When V_O near the m-HfO2(001)/a-SiO2 interface (6.0 Å into the amorphous SiO2 from interface 1, total charge 0, reaction: Si-Si + HF → Si-F + H-Si) is calculated with r²SCAN (remark: one path at one site in one model; not checked against measurements), the relative energy of the initial state (zero: separated neutral site and HF gas molecule) is -0.29 eV, the relative energy of the transition state (zero: separated neutral site and HF gas molecule) is 1.44 eV and the ΔEFS vs. neutral site + HF(g) is -1.41 eV.